DFT results

formula & symmetry & system & functional & remark & formation energy [eV/atom] & measured \\
\hline
orthorhombic Ca$_{3}$Mn$_{2}$CoRu$_{3}$Sb$_{6}$ & F222 & - & DFT (PBEsol) & doubtful & -0.28 & - \\
rhombohedral Sc$_{4}$Ag$_{2}$NiAl & R$\bar{3}$m & - & SevenNet-0 (machine-learned potential) & - & -0.41 & - \\
ZrTiV3Fe & R3m & - & RPA@r2SCAN & - & -0.13 & - \\
beta-B2O3 & Cmc21 & - & DFT-LDA & doubtful: it includes the strain energy of another functional's geometry & -2.85 & B2O3 (hexagonal, P3121): formation enthalpy -1272.8 kJ/mol (298 K) \\
orthorhombic KTl$_{3}$I$_{4}$ & Cmmm & - & SevenNet-0 (machine-learned potential) & - & -1.01 & - \\
monoclinic GaSb$_{2}$Se & C2/m & initial symmetry P$\bar{1}$ & HSE06 hybrid DFT & doubtful: it includes the strain energy of another functional's geometry & -0.24 & - \\
Hf2TiCrN4 & Imma & - & BEEF-vdW & doubtful: it includes the strain energy of another functional's geometry & -1.31 & - \\
tetragonal Ta$_{8}$AlP$_{3}$ & P422 & - & r2SCAN meta-GGA & - & -0.58 & - \\
orthorhombic ordered La$_{2}$Y$_{2}$Sn$_{0.5}$Ge$_{1.5}$S & Amm2 & - & MACE-MPA-0 (machine-learned potential) & - & -0.98 & - \\
tetragonal LiIn$_{3}$As$_{2}$S$_{2}$ & P$\bar{4}$m2 & - & r2SCAN meta-GGA & - & -0.74 & - \\
rhombohedral BiTlF$_{6}$ & R$\bar{3}$ & - & r2SCAN meta-GGA & - & -2.25 & - \\
orthorhombic In$_{5}$N$_{2}$Sb$_{3}$ & Immm & - & r2SCAN meta-GGA & - & 0.28 & - \\
Cu2InSn & Pmc21 & - & MS1 & doubtful: it includes the strain energy of another functional's geometry & -0.01 & - \\
rhombohedral Ni$_{4}$AgCuAl$_{2}$ & R$\bar{3}$m & - & PET-OMat-S (machine-learned potential) & - & -0.28 & - \\
cubic NbIr$_{2}$ & Fd$\bar{3}$m & - & PET-OMat-S (machine-learned potential) & - & -0.24 & - \\
rhombohedral BaVBr$_{6}$ & R$\bar{3}$ & - & DFT-LDA & doubtful: it includes the strain energy of another functional's geometry & -1.77 & - \\
W5Se2 & I4/mmm & - & rev-vdW-DF2 & - & 0.04 & - \\
orthorhombic ordered ZrSn$_{0.5}$Si$_{0.5}$O$_{4}$ & Imm2 & - & DFT (PBEsol) & - & -2.74 & - \\
rhombohedral HgWF$_{6}$ & R$\bar{3}$ & - & r2SCAN-L & doubtful: it includes the strain energy of another functional's geometry & -2.34 & - \\
trigonal TiMoReS$_{6}$ & P3m1 & - & LAK & doubtful: it includes the strain energy of another functional's geometry & -0.88 & - \\
tetragonal Zr$_{4}$RuRh & P4/mmm & - & PET-OMat-S (machine-learned potential) & - & -0.49 & - \\
hexagonal Ti$_{2}$CoAl$_{3}$ & P6$_{3}$/mmc & - & GAM & - & -0.43 & - \\
monoclinic In$_{3}$Ga$_{3}$Sb$_{5}$As & Pm & - & DFT (PBEsol) & - & -0.03 & - \\
monoclinic Ba$_{4}$PbSeI$_{2}$ & P2/m & - & DFT (PBEsol) & - & -1.49 & - \\